First-principles data

Ti4Cu2P3 (space group Amm2) by r²SCAN => net magnetic moment μ 0.00 μB/atom
F6HoKRb2 (space group No. 14) by r²SCAN+rVV10 (remark: 4f levels left out) => calculated band gap 7.32 eV
CsNa2BSe3 (space group Pmmn) by diffusion Monte Carlo on cohesion (with LDA's fixed nodes, against r²SCAN+rVV10) => cohesive energy correction ΔE_coh from diffusion quantum Monte Carlo -0.07 eV/atom
H2OSi (space group No. 63) by r²SCAN+D4 => density ρ 1.61 g/cm^3, energy above the convex hull of competing phases 62 meV per atom
B2MnSm (space group No. 62), compare: mixture by RPBE (remark: 4f levels left out) => GGA-RPBE energy gap 0.00 eV
Cs3F6Mo (space group No. 166) by PBE => density ρ 2.54 g/cm^3, energy above the convex hull of competing phases 61 meV per atom, E_coh 4.10 eV/atom
KNaO3Se (space group No. 173) by PBE => ΔHf -1.44 eV/atom
V3Ga (space group Fm-3m) by r²SCAN => calculated band gap 0.28 eV [experiment: V3Ga (phase not stated): band gap 0 eV (a metal, no gap)]